Calculated properties

Formula & Symmetry & System & Method & Remark & Result \\
\hline
silicon carbide (SiC) & P6$_3$mc & 30° Shockley partial dislocation on the basal plane, 4H polytype, Burgers vector 1/3⟨1-100⟩, line along ⟨11-20⟩, glide plane (0001), core structure: shuffle set, without the glide set's core column, dipole array with cores 17 Å apart & r2SCAN & this method missed its lab check; the cell has little or no gap, so it may not be converged; the structures' cores lie at unlike spacings & E$_{core}$ − E$_{core}$(lowest structure in r2SCAN), C/Si core average 0.868 eV/Å \\
InP & F-43m & perfect screw dislocation, Burgers vector 1/2⟨110⟩, line along ⟨110⟩, core structure: shuffle set, in the middle of a six-membered ring, dipole array with cores 20 Å apart & r2SCAN & this method missed its lab check & E$_{core}$ − E$_{core}$(lowest structure in r2SCAN) 0.010 eV/Å \\
indium nitride (InN) & P6$_3$mc & a-type threading dislocation, Burgers vector 1/3⟨11-20⟩, line along [0001], glide plane (1-100), core structure: 5/7 ring, dipole array with cores 19 Å apart & r2SCAN & this method missed its lab check; the cell has little or no gap, so it may not be converged & E$_{core}$ − E$_{core}$(lowest structure in r2SCAN) 0.012 eV/Å \\
gallium arsenide (GaAs) & F-43m & negative Frank partial dislocation, Burgers vector 1/3⟨111⟩, line along ⟨110⟩, fault plane (111), core structure: 5/7 ring, with every atom fourfold, dipole array with cores 17 Å apart & dielectric-dependent r2SCAN hybrid on r2SCAN geometries & the same calculation in r2SCAN missed its lab check; the cell has little or no gap, so it may not be converged; an electronic state is unsure & E$_{core}$ − E$_{core}$(lowest structure in r2SCAN), As/Ga core average 0.217 eV/Å \\
indium arsenide (InAs) & F-43m & Shockley partial with its Burgers vector at 90° to the dislocation line, Burgers vector 1/6⟨112⟩, line along ⟨110⟩, glide plane (111), core structure: glide set, with the single-period reconstruction, dipole array with cores 21 Å apart & HSE06 on r2SCAN geometries & the same calculation in r2SCAN missed its lab check; a filled level lies in the conduction band, which a lone core would probably empty; an electronic state is unsure & E$_{core}$ − E$_{core}$(lowest structure in r2SCAN), As/In core average 0.029 eV/Å \\
aluminum nitride (AlN) & P6$_3$mc & a-type threading dislocation, Burgers vector 1/3⟨11-20⟩, line along [0001], glide plane (1-100), core structure: 4 ring, dipole array with cores 18 Å apart & dielectric-dependent r2SCAN hybrid on r2SCAN geometries & the same calculation in r2SCAN missed its lab check; depends a little on where the elastic correction puts the line; microscopy shows another core structure; its two lowest structures tie in other cells; the structures' cores lie at unlike spacings & E$_{core}$ − E$_{core}$(lowest structure in r2SCAN) 0.060 eV/Å \\
CdTe & F-43m & 30° Shockley partial, Burgers vector 1/6⟨112⟩, line along ⟨110⟩, glide plane (111), core structure: shuffle set, without the glide set's core column, dipole array with cores 21 Å apart & HSE06 on r2SCAN geometries & the same calculation in r2SCAN missed its lab check; the cell has little or no gap, so it may not be converged & E$_{core}$ − E$_{core}$(lowest structure in r2SCAN), Cd/Te core average 0.247 eV/Å \\
gallium phosphide (GaP) & F-43m & negative Frank partial dislocation, Burgers vector 1/3⟨111⟩, line along ⟨110⟩, fault plane (111), core structure: 5/7 ring, with every atom fourfold, dipole array with cores 16 Å apart & HSE06 on r2SCAN geometries & the same calculation in r2SCAN missed its lab check; the cell has little or no gap, so it may not be converged; the structures' cores lie at unlike spacings & E$_{core}$ − E$_{core}$(lowest structure in r2SCAN), Ga/P core average 0.200 eV/Å \\